DFT results

crystal  symmetry  case  expt.  functional  remark  result
TiNi<sub>2</sub>Cd  Fm-3m  -  -  DFT-r2SCAN  -  total magnetic moment per atom 0.00 μ_B/atom
GePH<sub>2</sub>  I4<sub>1</sub>  -  -  DFT-r2SCAN  -  ΔH<sub>f</sub> 0.06 eV per atom
Gd<sub>3</sub>AgGa<sub>5</sub>  R32  -  -  DFT-r2SCAN  -  largest site-resolved magnetic moment 7.18 μ_B; J<sub>s</sub> 1.35 T; modulus of the electron spin polarization P(E<sub>F</sub>) 8 %; energetic preference for ferromagnetism over the lowest-lying alternative ordering 11 meV per magnetic atom
ScTa4C3F  P-3m1  -  -  r2SCAN+rVV10  -  smallest unscreened plasma frequency for any polarisation direction 0.08 eV; largest principal plasma frequency 2.75 eV; rms electron velocity at the Fermi level 3.53 10⁵ m/s; ρλ 43.8 10⁻¹⁶ Ω m²; resistivity times electron mean free path along the axis where the product is smallest 29.2 10⁻¹⁶ Ω m²; transport spin polarization (negative if minority spins dominate) 0.0 %
BaCa<sub>2</sub>Cl<sub>6</sub>  C2/c  -  -  r2SCAN+rVV10  -  computed band gap 5.40 eV
Lu<sub>2</sub>CdSnO<sub>6</sub>  Cm  -  -  r2SCANh  -  computed direct gap E<sub>g</sub>^dir 3.47 eV; ρ 8.71 g/cm3
K2Pb2Si2O7  P-3  -  -  DFT-PBE  -  ρ 4.91 g/cm3; decomposition energy ΔE<sub>d</sub> (compound minus competing phases) -41 meV/atom; cohesion energy 5.09 eV per atom
Ca2VN3  Cmcm  -  -  DFT-HSE06  -  computed direct gap E<sub>g</sub>^dir 1.05 eV
ReTcCl8  Pc  -  -  r2SCAN+rVV10  -  largest site-resolved magnetic moment 1.62 μ_B; J<sub>s</sub> 0.00 T
Ca<sub>3</sub>Ru<sub>2</sub>Tc<sub>2</sub>O<sub>12</sub>  P1  -  -  DFT-r2SCAN  -  largest site-resolved magnetic moment 1.26 μ_B; J<sub>s</sub> 0.00 T
Cs<sub>2</sub>TlF<sub>5</sub>  P4/mmm  -  -  DFT-r2SCAN  -  average volume per atom 24.4 Å³ per atom
SrMn<sub>2</sub>AsF<sub>3</sub>  I-4m2  -  -  DFT-r2SCAN  the magnetic order is undecided  largest site-resolved magnetic moment 4.00 μ_B; J<sub>s</sub> 0.50 T; energetic preference for ferromagnetism over the lowest-lying alternative ordering -343 meV per magnetic atom
NaFe<sub>2</sub>OF<sub>5</sub>  Imm2  -  -  PBE+U  -  total magnetic moment per atom 0.00 μ_B/atom
Be(NH<sub>2</sub>)Br  P222<sub>1</sub>  -  -  r2SCAN+rVV10  -  average volume per atom 12.4 Å³ per atom
barium chromate(V)  C2  -  Ba3Cr2O8 (hexagonal, R-3m): density = 5.25 g/cm³ (298 K)  r2SCAN+U  -  ρ 5.24 g/cm3; decomposition energy ΔE<sub>d</sub> (compound minus competing phases) -34 meV/atom
calcium zirconium borate  R-3  -  -  DFT-PBE  -  ρ 3.55 g/cm3; decomposition energy ΔE<sub>d</sub> (compound minus competing phases) 3 meV/atom; cohesion energy 6.86 eV per atom
Na2LiGdBr6  R3  -  -  r2SCAN+rVV10  the magnetic order is undecided  total magnetic moment per atom 0.70 μ_B/atom
Na2TiO2S  C2/c  -  -  DFT-r2SCAN  -  ρ 2.56 g/cm3; decomposition energy ΔE<sub>d</sub> (compound minus competing phases) 25 meV/atom; cohesion energy 4.87 eV per atom
strontium niobium oxynitride  Ima2  -  -  r2SCAN+rVV10  -  ρ 5.65 g/cm3; decomposition energy ΔE<sub>d</sub> (compound minus competing phases) -38 meV/atom; cohesion energy 6.46 eV per atom
K4CdZnS4  I222  gap: HSE06  -  the Bethe-Salpeter equation (on r2SCAN's bands, from HSE06's gap)  -  energy of the lowest optically active exciton (with E<sub>g</sub> from HSE06) 3.16 eV
Cs<sub>3</sub>AgCl<sub>4</sub>  I-43m  -  -  DFT-HSE06  -  computed direct gap E<sub>g</sub>^dir 5.06 eV
OsO<sub>2</sub>F  P2<sub>1</sub>/c  -  -  r2SCAN+rVV10  -  average volume per atom 11.3 Å³ per atom
La<sub>7</sub>B<sub>2</sub>N<sub>9</sub>  P3  -  -  r2SCANh  -  ΔH<sub>f</sub> -1.52 eV per atom
TbBe2H2  P-3m1  -  -  DFT-PBE  -  bulk modulus B<sub>0</sub> 83 GPa
NaAlGeO<sub>4</sub>  P2/m  -  -  r2SCAN+rVV10  -  ΔH<sub>f</sub> -2.34 eV per atom
NaNiF4  P21/c  -  -  DFT-HSE06  -  computed direct gap E<sub>g</sub>^dir 3.01 eV
Pb<sub>2</sub>Th<sub>5</sub>O<sub>12</sub>  I4/mmm  -  -  DFT-PBEsol  -  ΔH<sub>f</sub> -3.35 eV per atom
MnFeSe2  Cm  -  -  DFT-HSE06  -  computed direct gap E<sub>g</sub>^dir 2.89 eV
CsCuWS<sub>4</sub>  I-4  -  -  DFT-HSE06  -  computed direct gap E<sub>g</sub>^dir 2.96 eV
ThGeTe  P4/nmm  -  -  r2SCAN+rVV10  -  average volume per atom 27.4 Å³ per atom
Al<sub>4</sub>Si<sub>2</sub>C<sub>5</sub>  R-3m  no spin  -  DFT-r2SCAN  -  average volume per atom 11.0 Å³ per atom
Yb<sub>2</sub>In  Pnma  -  -  DFT-r2SCAN  -  shear modulus G 20.8 GPa; Young modulus 52 GPa